[DD-r2SCAN] AlN, C_N–C_N, most stable configuration of each charge state (remark: the spin is unsure; not checked against measurements): lowest principal value of the force dipole tensor at defect charge q = +2, Fermi level at the top of the valence band (positive when it dilates the crystal) = 8.1 eV, middle eigenvalue of the elastic dipole tensor, charge state +2, EF at the valence band maximum (positive for lattice expansion) = 13.1 eV, maximum eigenvalue of the elastic dipole tensor Pij for q = +2 and EF = E_VBM (positive = expansive) = 24.7 eV
[rev-vdW-DF2//r2SCAN+rVV10] Ru(10-10) surface carrying 1.1 adsorbed sulfur atoms per nm², with no termination before adsorption, 0.92 nm² supercell (remark: r2SCAN+rVV10 missed its lab check on level shifts; r2SCAN+rVV10's magnetism here may be an artefact): E_vac − EF = 5.01 eV, shift in work function (ΔΦ) caused by the surface modification = 0.00 eV
[transition-state theory on r2SCAN+rVV10 with RPBE's prefactor] isolated Al adatom at a close-packed step edge of Ni(100) (remark: this method missed its lab check on barriers): periphery-diffusion hopping rate per path along the foot of the step at 25 °C = 38000 s⁻¹, periphery-diffusion hopping rate per path along the foot of the step at 100 °C = 1.6e+06 s⁻¹, periphery-diffusion hopping rate per path along the foot of the step at 250 °C = 1.2e+08 s⁻¹, periphery-diffusion hopping rate per path along the foot of the step at 400 °C = 1.3e+09 s⁻¹
[optB88-vdW on rev-vdW-DF2 geometries] clean (110) facet of NiAl, ordered monolayer of the phosphonic acid C11H23O3P (R-PO(OH)2 → RPO3H* + ½ H2, R = undec-10-enyl) (remark: this kind of calculation missed its lab check): surface coverage giving the lowest energy per molecule, out of 3.46 and 4.33 = 4.33 molecules/nm²